r²SCAN+rVV10 run on OH-terminated α-cristobalite SiO2(101) with 4.9 single Si-OH groups per nm², band of the antisymmetric Si-C stretch of CH3 bonded to Si (mixed with the motion of the slab's own bonds; rock of CH3 bonded to Si; 2 modes per cell) at the reacting site before the step O-SiMe3* + ZrCl4 → O-ZrCl3* + SiMe3Cl (earlier: SiMe3(NMe2) binds at O-H and loses NMe2 as HNMe2), supercell cross-section 1.6 nm² (remark: such values missed their lab check in r2SCAN+rVV10; less sure, as it couples to atoms that were held) finished: harmonic wavenumber (intensity-weighted mean) = 690 cm-1, harmonic wavenumber with D in place of H = 589 cm-1
harmonic transition-state theory on rev-vdW-DF2 run on bond-breaking step Mo(PF3)2* → Mo(PF3)* + PF3* on the Mo/Si-terminated (110) slab of tetragonal MoSi2 (remark: this method missed its lab check on barriers; a ligand is bound by another atom than usual; no saddle was found on the path) finished: log10 of the forward rate constant in s⁻¹ (200 °C) = 11.9, log10 of the forward rate constant in s⁻¹ (300 °C) = 12.2, log10 of the forward rate constant in s⁻¹ (400 °C) = 12.4, log10 of the backward rate constant in s⁻¹ (300 °C, per site at unit coverages) = 9.5
HSE06 hybrid DFT run on monoclinic ZrO2 in P21/c, Hf on Zr's site next to Si on Zr's site, charge -1, spin 1/2, about C1 symmetry, nucleus: Si with 3 O at 1.66 to 1.69 Å, part of the defect and with the most spin finished: net spin on the atom (in its Voronoi cell) = 0.615 electrons, net s spin on the atom (in its PAW sphere) = 0.175 electrons, net p spin on the atom (in its PAW sphere) = 0.175 electrons, net d spin on the atom (in its PAW sphere) = 0.007 electrons
transition-state theory on r²SCAN+rVV10 run on a single Na adatom on bare anatase TiO2(101) (remark: this method missed its lab check on barriers) finished: rate per path of hopping in the easiest direction (25 °C) = 160 s⁻¹, rate per path of hopping in the easiest direction (100 °C) = 20000 s⁻¹, rate per path of hopping in the easiest direction (250 °C) = 4.7e+06 s⁻¹, rate per path of hopping in the easiest direction (400 °C) = 9.7e+07 s⁻¹